Computed values

monoclinic intermetallic Ba3Pd4In2 (space group C2/m)
functional: r²SCAN
interband ε2 (0.5 eV): 80
interband ε2 (0.75 eV): 39
interband ε2 (1 eV): 28
interband ε2 (1.25 eV): 20
interband ε2 (1.5 eV): 13
interband ε2 (2 eV): 9.6

rhombohedral rhodium gold germanide (RhAuGe2) (space group R-3m)
functional: r²SCAN
interband ε2 (3 eV): 21
interband ε2 (5 eV): 12

hexagonal intermetallic Mg14HfBi (space group P-6m2)
functional: r²SCAN
interband ε2 (0.5 eV): 115
interband ε2 (0.75 eV): 98
interband ε2 (1 eV): 57
interband ε2 (1.25 eV): 51
interband ε2 (1.5 eV): 37
interband ε2 (2 eV): 23

Ni3Rh4 (space group Immm)
functional: r²SCAN
interband ε2 (3 eV): 14
interband ε2 (5 eV): 4.8

orthorhombic intermetallic Y5MgZn6 (space group Immm)
functional: r²SCAN
interband ε2 (3 eV): 15
interband ε2 (5 eV): 5.8

monoclinic intermetallic Zr3Pd2Pt (space group P21/m)
functional: r²SCAN
interband ε2 (3 eV): 12
interband ε2 (5 eV): 10

tetragonal intermetallic ScHf2Ru3 (space group P4/mmm)
functional: r²SCAN
interband ε2 (0.5 eV): 23
interband ε2 (0.75 eV): 12
interband ε2 (1 eV): 5.8
interband ε2 (1.25 eV): 8.3
interband ε2 (1.5 eV): 19
interband ε2 (2 eV): 22

rhombohedral intermetallic La3Cu2Ga7 (space group R-3m)
functional: r²SCAN
interband ε2 (3 eV): 17
interband ε2 (5 eV): 8.5